Computed values

a perovskite-type CaTiO3/CaZrO3 superlattice with (111) interfaces (stress-free P21/c phase, 1/1 cation-plane repeat, referred to the pseudocubic cell with a ≤ b ≤ c) was studied in PBEsol on r2SCAN+rVV10 geometries (remark: not checked against measurements), where its ⟨Z*aa⟩ of Ca equals 2.38 e, its average Z*bb(Ca) equals 2.45 e, its avg. Ca Born effective charge (BEC, cc component) equals 2.45 e, its ⟨Z*aa⟩ of Zr equals 6.24 e, its average Z*bb(Zr) equals 6.27 e and its avg. Zr Born effective charge (BEC, cc component) equals 6.27 e.
Within r2SCAN ΔSCF on r2SCAN+rVV10 geometries, a C atom (bonded to 2 H, N and C; one of 2 alike) of intact adsorbed trimethyl(pyrrolidino)silane on clean Cu(111) surface (areal coverage of 0.67 per square nanometer) (remark: not checked against measurements) is found to have a core-level C 1s binding-energy shift (relative to C bonded to 2 H, N and C in gaseous SiMe3(NC4H8), after adding the adsorbate-free surface's work function) of -0.75 eV, an initial-state part of the C 1s shift (relative to C bonded to 2 H, N and C in gaseous SiMe3(NC4H8), after adding the adsorbate-free surface's work function) of 1.38 eV and a final-state (screening) part of the C 1s shift (relative to C bonded to 2 H, N and C in gaseous SiMe3(NC4H8), after adding the adsorbate-free surface's work function) of -2.13 eV.
hydrogen interstitial (H_i) in amorphous In-Si oxide with In:Si = 5:1 (sample #1, 155 atoms) was studied in r²SCAN (remark: a learned potential made the glass; the activation energy is too high, to judge by measurements on In-Ga-Zn oxides), where its activation energy for long-range migration out of the deepest trap site, charge +1 equals 1.21 eV.
interstitial O near the interface of Al2O3 on Al0.25Ga0.75N(0001) (3.8 Å into the amorphous Al2O3 from interface 1, the Ga face, (0001), of Al0.25Ga0.75N against Al2O3, bonded to 2 Al + 1 O at charge 0, bonded to 3 Al at charge -2) was studied in r²SCAN (remark: one site in one model; a metastable level in HSE06; the same calculation in HSE06 missed its lab check), where its trap energy ET − EV for the 0/-1 transition, with respect to the Al0.25Ga0.75N valence band equals 0.90 eV and its trap energy ET − EV for the -1/-2 transition, with respect to the Al0.25Ga0.75N valence band equals 0.97 eV.
The band of the rock of CH3 bonded to C (mixed with the C-C stretch of CH3 bonded to C; the highest in wavenumber of 8 such; 2 modes per cell) at the reacting site after the step SiH3(NiPr2) → SiH3* + NiPr2* on bare Mo(110) (1.1 nm² cell) was studied in r2SCAN+rVV10 (remark: such values missed their lab check in r2SCAN+rVV10; the product may have lower forms), where its ω_harm (intensity-weighted mean) equals 1182 1/cm and its harmonic frequency with H replaced by D equals 1047 1/cm.
Within r²SCAN, magnesium- and germanium-codoped wurtzite GaN, with 16.7% and 16.7% of cation sites occupied, respectively (cell relaxed to zero stress, single Ga32Mg8Ge8N48 SQS, all units switched together via the layered hexagonal phase) (remark: the same calculation in r2SCAN+rVV10 missed its lab check; real films switch at far lower fields) is found to have an intrinsic coercive field from max. dE/dP along the path, forward switching of 40.6 MV/cm and an ideal coercive field from the steepest point of the switching energy profile, backward of 41.0 MV/cm.
Within rev-vdW-DF2//r2SCAN+rVV10, the removal of one surface atom as CoO(g) on CoSi2(111) (Si/Co/Si trilayer termination) + 8.2 O/nm² (adsorbed on the bare surface) (surface unit cell of 1.10 nm²) (remark: not checked against measurements; a rebuilt layer, which a real surface needn't reach; an upper bound) is found to have a removal energy of the most easily removed site found, with surface species providing any ligands of 7.87 eV.
The recoil ejection of F from the surface of AlN(10-10) with every top-layer Al capped by one F and every top-layer N capped by one H (fluorine at the very top of the slab, attached through 1 F–Al bond, recoiling perpendicularly outward, 0 K, 0.93 nm² cell) was studied in r²SCAN (remark: not checked against measurements), where its single-point removal energy of neutral F with no geometry optimization equals 7.17 eV.
N on O's site in amorphous In-Zn oxide (In:Zn = 1:1) was studied in r²SCAN (remark: a learned potential made the glass; not checked against measurements, and a related check on crystals missed; the sites that gave a value needn't be typical), where its site-to-site spread (1σ) in the reaction energy of filling V_O from ½N2 (empty q = 0, filled q = -1, EF at the CBM) equals 0.34 eV.
the Ta monomer on monolayer WSe2 was studied in rev-vdW-DF2 (remark: the same calculation in r2SCAN+rVV10 missed its lab check on barriers; a closer site of lower spin may have been missed; the adatom is metastable, as it's lower once it enters or rearranges the surface; it may sink or react before it hops), where its activation energy for adatom hopping along the easiest direction equals 0.657 eV.
An F atom (bonded to W, and to Hf of the surface) of intact adsorbed WF6 on fluorinated monoclinic HfO2(-111), with 18.3 F per nm² (coverage 0.76 per nm²) was studied in r2SCAN on r2SCAN+rVV10 geometries (remark: the surface is metastable, as it has a lower form; a bond of the surface opens), where its initial-state Bader charge of F (no core hole) equals -0.67 e, its final-state partial charge on F from Bader analysis, including the charge of the core hole equals 0.01 e and its gain in QTAIM electron population of the adsorbate due to the core hole (exaggerates the charge transfer) equals 0.08.
grain-boundary Sn in bcc W, S3 (112)[1-10] symmetric tilt boundary (one impurity atom per 0.74 nm²) was studied in GGA-PBEsol (remark: the same calculation in r2SCAN missed its lab check), where its solute segregation energy to the lowest-energy site from a substitutional site in bulk W (negative if bound) equals -0.41 eV.
the surface reaction Si2Cl6(a) → 2 SiCl3(a) on Si-terminated NbSi2 (10-12) precovered with 13.7 Si per square nanometre (1.53 nm² surface supercell) was studied in optB88-vdW//rev-vdW-DF2 (remark: the same calculation in rev-vdW-DF2 missed its lab check on clean surfaces' barriers; the layer has a lower arrangement that the search missed; the clean surface's value is doubtful; DFT didn't follow the whole path; it binds differently on the clean surface), where its change in transition-state energy from the clean surface, with both energies relative to the gas equals 0.11 eV.
Within HSE, isolated Cl adatom on an unsupported SnO monolayer (remark: not checked against measurements) is found to have a defect formation energy in the neutral charge state, with the chemical potential set by Cl2 gas of -0.53 eV.
An In atom (bonded to 5 O; to 6 O without the defect; 2.20 Å from the defect) at an O vacancy (charge 0; the missing O was bonded to 4 In; nearest metals In at 1.5 Å, In at 2.2 Å, In at 2.2 Å, In at 2.5 Å and In at 3.7 Å) in amorphous In-Ga-O with In:Ga = 3:1 was studied in r²SCAN (remark: such values missed their lab check, which had only other elements; a learned potential made the glass), where its ¹¹⁵In NMR quadrupolar coupling parameter C_Q equals -141 MHz and its electric field gradient asymmetry parameter equals 0.21.
An N atom (in C6H17HfN2O; bonded to 2 C and Hf; one of 2 alike) of the adsorbed product of the step O-Hf(NEtMe)3* + H2O → O-Hf(NEtMe)2(OH)* + HNEtMe (earlier: Hf(NEtMe)4 binds at O-H and loses NEtMe as HNEtMe) on amorphous Ta2O5 surface with OH at an areal density of 4.7 nm⁻² (areal coverage of 0.79 per square nanometer) was studied in HSE06 ΔSCF on r2SCAN+rVV10 geometries (remark: its lab check passed, but had no case like this; one small patch, and a learned potential made the glass; the surface is metastable, as it has a lower form; the product may have lower forms), where its binding energy Eb of the nitrogen 1s level with respect to the vacuum level of the surface without adsorbates (calibrated to one measured line) equals 402.13 eV.
Ir on Zn's site in MgZn7Se8 (space group F-43m) (an ordered alloy, on the 4b site with 4 Se neighbours at a mean 2.47 Å) was studied in r2SCAN with HSE06 band edges (remark: such peaks were too low in GaN), where its Eem (radiative e⁻ capture, initial charge +1) equals 1.43 eV.
Within PBEsol ΔSCF on r2SCAN+rVV10 geometries, a Si atom (bonded to 2 H and 2 I) of intact adsorbed SiH2I2 on clean (101)-oriented anatase-type TiO2 surface (areal coverage of 0.86 per square nanometer) (remark: its lab check passed, but had no case like this; at best metastable, as a reacted form is lower) is found to have a binding energy Eb of the silicon 2p3/2 level with respect to the vacuum level of the surface without adsorbates (calibrated to one measured line) of 107.40 eV.
solid In2(C2H6NO)2(Et)4 (C2H6NO has SMILES NCC[O-]) (P21/c molecular solid, 2 f.u. in each primitive cell, hypothetical packing borrowed from the analogous aluminum compound) was studied in rev-vdW-DF2 (remark: this method missed its lab check on differences between like compounds; melting and decomposition are ignored; this method overstates metal-organics' vapor pressures, on average over tenfold; this functional's sublimation energies depend on the pseudopotentials), where its log10 of the vapor pressure in Pa at 25 °C equals -3.6, its log10 of the vapor pressure in Pa at 75 °C equals -0.6, its log10 of the vapor pressure in Pa at 125 °C equals 1.7, its log10 of the vapor pressure in Pa at 175 °C equals 3.5 and its temperature for a sublimation pressure of 1 Torr equals 408 K.
Reacted AsH3 (split into AsH2 (on Ga) and H (on O)) on clean β-Ga2O3(010) surface (areal coverage of 0.73 per square nanometer) was studied in r2SCAN on r2SCAN+rVV10 geometries (remark: the surface is metastable, as it has a lower form; other products may be lower), where its ΔE_vac (adsorbate-covered minus adsorbate-free surface) equals -0.57 eV.
Within r²SCAN, a Ga atom (with a share of the trapped electrons; neighbours O at 1.87, 1.90 and 1.93 Å; nearest metal Ga at 2.46 Å; 3.48 Å from the defect) at an O vacancy holding one H (charge -1; as H on metal; the missing O was bonded to 2 Ga and 1 Zn; nearest metals Ga at 1.6 Å, Zn at 1.8 Å, Ga at 3.1 Å, Zn at 3.4 Å and Ga at 3.5 Å) in amorphous Ga-Zn-O with Ga:Zn = 2:1 (remark: a learned potential made the glass; metals trap two of the electrons) is found to have an increase in s-electron count within the atomic sphere relative to the same atom without the defect of 0.13.
the Ge–H bond of Ge(GeH3)3–H, a germanium cluster model, cleaved by water with NH3 assisting, in water (direct reaction in 1 M etchant without forming an adduct, 3 extra explicit solvent waters) was studied in ωB97M-V/C-PCM//B3LYP-D4 (remark: this method missed its lab check; ωB97M-V's barriers for Ge and SiGe are far above those from measured etch rates), where its ΔG‡ at 25 °C (maximum rise in G from the reactants or any prior minimum) equals 159.2 kJ/mol and its log10 of the reaction rate per bond in 1/s from the Eyring equation at 25 °C with 1 M etchant equals -15.1.
Within B3LYP-D4/C-PCM, the intermediate in the aqueous cleavage of the Si-H bond of Si(SiH3)(OH)2-H (a cluster model of silicon) by OH⁻ with N(CH3)4⁺ (3 further explicit waters, etchant at 1 mol/L, its parts already together, associative path; at this point: adduct) is found to have a Si(central)–H(leaving) bond length of 1.571 Å.
A Ga atom (with a share of the trapped electrons; neighbours O at 1.89, 1.91 and 1.91 Å; nearest metal In at 2.68 Å; 1.81 Å from the defect) at an O vacancy holding one H (charge -1; as H on metal; the missing O was bonded to 1 In, 2 Ga and 1 Zn; nearest metals Ga at 1.8 Å, In at 1.9 Å, Ga at 2.3 Å, Zn at 2.3 Å and Ga at 3.5 Å) in amorphous phase of In-Ga-Zn-O with 3:2:1 cation stoichiometry was studied in HSE06 ΔSCF on r2SCAN geometries (remark: not checked against measurements; a learned potential made the glass; metals trap two of the electrons, and in HSE06 such forms are almost never as stable as charge +1; without the cell's charged background, about 0.2 eV higher per unit of positive charge), where its ΔBE(Ga 2p) relative to the Ga mean in the defect-free film equals -0.30 eV.
Within r²SCAN, an O atom (bonded to 1 In and 2 Zn; to 1 In and 3 Zn without the defect; 1.50 Å from the defect) at an O vacancy holding two H (charge +2; as one H on metal and a hydroxyl; the missing O was bonded to 4 Zn; nearest metals Zn at 1.7 Å, Zn at 2.0 Å, Zn at 2.2 Å, Zn at 2.6 Å and In at 3.1 Å) in amorphous In-Zn-O with In:Zn = 1:5 (remark: not checked against measurements; a learned potential made the glass; includes a lasting rearrangement of the glass; without the cell's charged background, about 0.2 eV higher per unit of positive charge; with the core hole its sign may differ) is found to have an initial-state O 1s core-level shift (CLS) from the mean O binding energy in the defect-free film of -0.07 eV and an initial-state O 1s core-level binding energy shift relative to the same atom in the defect-free structure of -0.04 eV.
Within r2SCAN with half a core hole, an O atom (neighbours Zn at 1.93 Å (which has 4 O), Zn at 1.96 Å (4 O), Zn at 1.99 Å (5 O), Zn at 2.10 Å (5 O)) in amorphous Ga-Zn-O with Ga:Zn = 1:5 (quenched, defect-free, sample ID 3, 1 eV broadening applied, energy calibrant: measured ZnO peak) (remark: such values missed their lab check; a learned potential made the glass) is found to have an oxygen K-edge XAS onset (0.25 Mb cross-section threshold) of 531.90 eV, a center of gravity of the O K-edge absorption from 528 to 548 eV of 539.00 eV, an energy of the 1st of 3 peaks in the oxygen K-edge X-ray absorption spectrum of 535.1 eV, a hν at the 2nd of 3 O K-edge absorption maxima of 537.8 eV and an E_peak (O K-edge absorption, peak 3 of 3) of 546.4 eV.
thermal ALD of Ni on Ni(111) using NiCl2 and H2O (doses: 10 Pa for 2 s then 100 Pa for 10 s, with 5 s purges) was studied in a mean-field microkinetic model on rev-vdW-DF2 (worse than guessing on published processes) (remark: this model missed its lab check; growth may be false or begin too cold, as the functionals may put it too far downhill; may miss an oxide, with no Hubbard U; no growth of Ni, with solid NiO favoured), where its net growth per cycle (GPC) of Ni at 300 °C equals 0.020 atoms/nm².
Within DD-PBE0 on HSE06 geometries, aluminum incorporated on the zirconium sublattice next to tungsten incorporated on the hafnium sublattice (Al_Zr–W_Hf) in ordered Hf0.5Zr0.5O2 (space group Pc, no. 7) (polar orthorhombic phase, Hf and Zr in alternate (001) planes, charge -3, spin 1, about C1 symmetry, nucleus: Zr with 7 O at 2.04 to 2.29 Å, 3.44 Å from the atom with the most spin) is found to have a local spin population from Voronoi analysis of 0.011 electrons.
Within TASK, a V_S carrying 2 extra H atoms near the amorphous HfO2/single-layer MoS2 interface (1.5 Å from interface 1, on the MoS2 monolayer side) (remark: one site in one model; the passivant doesn't stay bonded at the defect; its depth differs with its charge; a broken-symmetry spin state; the same calculation in HSE06 missed its lab check) is found to have a CTL (+2/+1) referenced to the VBM of single-layer MoS2 of 1.22 eV.
An ordered monolayer of the amine C12H27N (R-NH2 → RNH2*, R = dodecyl) on bare Pd(111) surface (5.09 molecules per square nanometre, with 1 in the computational cell) was studied in BEEF-vdW on rev-vdW-DF2 geometries (remark: this kind of calculation missed its lab check; r2SCAN+rVV10's magnetism here may be an artefact; such changes were mostly too negative), where its change in work function after coating (Δφ) equals -3.13 eV.
a Ge vacancy near the Al2O3/Ge(001) interface (site coordinated to 4 Ge in the Ge layer, 7.6 Å below its upper (001) interface with Al2O3 (interface 1)) was studied in r²SCAN (remark: one site in one model; one charge is only metastable; not converged with the cell's size; the same calculation in HSE06 missed its lab check), where its ε(0/-1) − E_VBM, Ge equals -0.17 eV and its ε(-1/-2) − E_VBM, Ge equals -0.03 eV.
orthorhombic IrSi (space group Pnma, no. 62) (MnP-type, b < a < c, uniaxial tension along [010], all other stress components relaxed) was studied in r²SCAN (remark: past the first instability in r2SCAN), where its volumetric strain at a tensile strain of 17.5% equals 4.6 %, its volumetric strain at a tensile strain of 20% equals 5.3 %, its volumetric strain at a tensile strain of 22.5% equals 5.6 %, its volumetric strain at a tensile strain of 25% equals 5.4 %, its volumetric strain at a tensile strain of 26.1% equals 5.1 % and its volumetric strain at a tensile strain of 27.5% equals 4.7 %.